NaAlSiO₄ [#9]
functional: r²SCAN
formation energy per atom: -2.97 eV atom⁻¹
expt.: NaAlSiO4 (nepheline, P63): formation enthalpy = -2092.8 kJ/mol (298 K)

NaNbN₂ [#8], no spin
functional: r²SCAN
formation energy per atom: -0.99 eV atom⁻¹

PtSnS [Pca21]
functional: r²SCAN+rVV10
formation energy per atom: -0.68 eV atom⁻¹

beta1-Cu₃Al
functional: r²SCAN
formation energy per atom: -0.18 eV atom⁻¹
expt.: Cu3Al (phase not stated): formation enthalpy = -16.8 kcal/mol (298 K)

V₂Pd [#129]
functional: PBEsol
formation energy per atom: -0.19 eV atom⁻¹

AgBr [P63/mmc]
functional: r²SCAN
formation energy per atom: -0.45 eV atom⁻¹
expt.: AgBr (Fm-3m): formation enthalpy = -100.7 kJ/mol (298 K)

PrDyO2Te [P4/nmm]
functional: r²SCAN
formation energy per atom: -3.20 eV atom⁻¹

Mo2CF2 [P-3m1]
functional: vdW-DF-cx
formation energy per atom: -1.09 eV atom⁻¹